1. AuPd2La5 (space group No. 140), neutral Pd-on-Au antisite (Pd_Au), pure-element reservoirs, 32-atom supercell: HSE06 (remark: doubtful: it includes the strain energy of another functional's geometry) defect formation enthalpy ΔHf -0.07 eV
2. (001)-oriented LiAs surface (space group No. 14), 9.4 Å thick layer: WC E_vac − E_VBM 3.85 eV
3. Ti4As3 (space group No. 220), neutral Ti-on-As antisite (Ti_As), 28-atom simulation cell: rSCAN density of states N(E) averaged over approximately EF ± 0.4 eV 0.772 states/eV per atom
4. 4Hb-TaSe2 (space group No. 194), Ge-for-Se substitution (Ge_Se) (site 1 of 2), 1 out of 24: rVV10 substitution energy 1.90 eV
5. AgZnGaSe3 (space group Cm), neutral Se-on-Ag antisite, 36-atom cell, from the pure elements: OFR2 (remark: doubtful: it includes the strain energy of another functional's geometry) defect formation enthalpy ΔHf 1.68 eV
6. Zr8C3N4 (space group No. 12), neutral C vacancy (V_C) (site 2 of 2), pure-element reservoirs, 30-atom supercell: PBEsol defect formation enthalpy ΔHf 1.42 eV
7. ZnSe (space group R3m), (11-20) surface, 10.0 Å film: mBEEF electron affinity χ 3.72 eV; vs experiment: ZnSe (F-43m): electron affinity = 4.09 eV (approximate value)
8. Cu2Ir7La3 (space group No. 12): HSE06 density of states N(E) averaged over approximately EF ± 0.4 eV 0.502 states/eV per atom
9. (100)-oriented Al2CuNiLa surface (space group No. 129), 6.3 Å thick layer: optB86b-vdW vacuum work function 3.74 eV
10. La2Pd4ZnAl3 (space group C222), neutral La vacancy, 30-atom cell, from the pure elements: r2SCAN defect formation enthalpy ΔHf 3.69 eV
11. AlNdH6 (space group No. 166): PBEsol density of states N(E) averaged over approximately EF ± 0.4 eV 0.678 states/eV per atom, spin polarization near the Fermi level 99.99 %, max. atomic spin moment ms 2.851 Bohr magnetons
12. NbLaPO (space group No. 129): MS0 (remark: doubtful: it includes the strain energy of another functional's geometry) formation energy -2.11 eV/atom
13. GaCoRhFe (space group No. 216), Zn-for-Ga substitution (Zn_Ga), 1 out of 8: r2SCAN net spin magnetization integrated over the cell 39.24 Bohr magnetons, max. atomic spin moment ms 3.211 Bohr magnetons
14. AlMn8NbHf2 (space group No. 156), neutral Al-on-Mn antisite (Al_Mn) (next to 6 Mn), 36-atom simulation cell: PBEsol density of states N(E) averaged over approximately EF ± 0.4 eV 1.190 states/eV per atom, spin polarization near the Fermi level 0.97 %, net spin magnetization integrated over the cell 0.804 Bohr magnetons, max. atomic spin moment ms 0.157 Bohr magnetons
15. ordered Hf0.75Zr0.25O2 (space group No. 111): HSE06+BSE BSE refractive index at 589 nm 2.305
16. (010)-oriented Cu4Au surface (space group No. 71), 7.1 Å thick layer: HSE06 computed band gap 0.00 eV
17. (100)-oriented PtCs3O4 surface (space group No. 139), 10.1 Å thick layer: HSE06 vacuum work function 4.60 eV
18. SnS (space group P4/nmm), (001) surface, 5.7 Å film: MVS E_vac − E_VBM 4.81 eV; vs experiment: SnS (Pnma): ionisation energy = 4.71 eV (single crystal, 300 K, XPS)
19. (100)-oriented TaGaO4 surface (space group No. 109), 9.8 Å thick layer: MACE-MPA-0 (machine-learned potential) surface energy σ 0.91 J/m²
20. MgCdSSe (space group Pmc21), (010) surface, 14.4 Å film: r2SCAN surface energy σ 0.40 J/m²
21. wurtz-stannite CdAg2GeS4, Fe-for-Ag substitution (Fe_Ag), 1 out of 8: r2SCAN+rVV10 (remark: doubtful: it includes the strain energy of another functional's geometry) substitution energy 0.30 eV
22. CaGaBSnO6 (space group No. 146): HISS volume per atom 11.9 A^3/atom
23. Sn4Cu3Ag9 (space group No. 6): r2SCAN cell length a 5.944 Å, lattice constant b 4.682 Å, c-axis lattice parameter 10.17 Å
24. AgC4N3 (space group Ima2), Hg substituting for Ag, 1 in 4: LDA+U (remark: doubtful) net spin magnetization integrated over the cell 0.332 Bohr magnetons, max. atomic spin moment ms 0.124 Bohr magnetons
25. Ti2GaN (space group P63/mmc), Ta substituting for Ti, 1 in 16: r2SCAN+D3(BJ) substitution energy 1.14 eV
26. Zr7In (space group Fm-3m), neutral Zr vacancy (next to 12 Zr), 32-atom cell, In-rich: r2SCAN defect formation enthalpy ΔHf 1.88 eV
27. InNiRbCl6 (space group No. 149), neutral interstitial Cl (Cl_i), 27-atom simulation cell: LDA net spin magnetization integrated over the cell 5 Bohr magnetons, max. atomic spin moment ms 1.286 Bohr magnetons
28. ordered In0.5Ga0.5S0.125Se0.875 (space group No. 1): HSE06+D3(BJ) computed maximum gap around the Fermi energy 1.422 eV, computed energy gap between occupied and unoccupied states 1.422 eV
29. Cs3RbNa2As2 (space group P3m1): MACE-MPA-0 (machine-learned potential) K0 8 GPa
30. CaSrGe (space group No. 157), Zr-for-Sr substitution (Zr_Sr), 1 out of 9: optPBE-vdW (remark: doubtful: it includes the strain energy of another functional's geometry) substitution energy 1.79 eV
31. Sn2Cu4AgPd (space group No. 6), neutral Sn-on-Pd antisite (Sn_Pd), pure-element reservoirs, 32-atom supercell: PET-OMat-S (machine-learned potential) defect formation enthalpy ΔHf 1.85 eV
32. Sn6Mn6Mg (space group No. 191), Si-for-Sn substitution (Si_Sn) (site 1 of 3), 16.7% Si-doped: AM05 (remark: doubtful) net spin magnetization integrated over the cell 12.55 Bohr magnetons